- tetragonal Zr₆WPt (I4/mmm), at a pressure of 3 GPa: PBEsol lowest optical phonon at the zone centre (negative if imaginary) 102.6 cm⁻¹
- orthorhombic In₃AlSbP₃ (Pmm2): r2SCAN lowest optical phonon at the zone centre (negative if imaginary) 62.67 cm⁻¹
- tetragonal ZrTiCu (P4/mmm): EAM (force field) (remark: doubtful: it relaxed to a cell whose proportions differ from the given one's by over 8%) lowest optical phonon at the zone centre (negative if imaginary) 102.5 cm⁻¹
- trigonal NbVW (P3̄m1): r2SCAN lowest optical phonon at the zone centre (negative if imaginary) 136.6 cm⁻¹
- chalcopyrite CuGaS₂, uniaxial [110] strain of -2%: HISS+SOC lowest optical phonon at the zone centre (negative if imaginary) 84.92 cm⁻¹
- TaNbAsN (Pmm2): PET-OMAD-S (machine-learned potential) lowest optical phonon at the zone centre (negative if imaginary) 74.82 cm⁻¹
- monoclinic Rb₂GaScO₄ (P2/m): PBEsol lowest optical phonon at the zone centre (negative if imaginary) 76.79 cm⁻¹, mean electronic relative permittivity 4.147, long-wavelength refractive index (mean over directions) 2.037
- orthorhombic Pb₄SnS₃Se₂ (Imm2): PET-OMAD-S (machine-learned potential) lowest optical phonon at the zone centre (negative if imaginary) -88.45 cm⁻¹
- monoclinic PS (C2/c), at a pressure of 1 GPa: PET-MAD-S 1.6+D3(BJ) (machine-learned potential) (remark: doubtful: it relaxed to a cell whose proportions differ from the given one's by over 8%) lowest optical phonon at the zone centre (negative if imaginary) 19.45 cm⁻¹
- YCuOSe (P4/nmm), at 7.5 GPa: PBEsol lowest optical phonon at the zone centre (negative if imaginary) 84.11 cm⁻¹, mean electronic relative permittivity 8.232, long-wavelength refractive index (mean over directions) 2.869, birefringence (extraordinary less ordinary index) -0.215
- MgPbSSe (P4/mmm): WC lowest optical phonon at the zone centre (negative if imaginary) -101.8 cm⁻¹
- rhombohedral ordered InAs₀.₈Sb₀.₂ (R3m): MACE-MPA-0 (machine-learned potential) lowest optical phonon at the zone centre (negative if imaginary) 26.56 cm⁻¹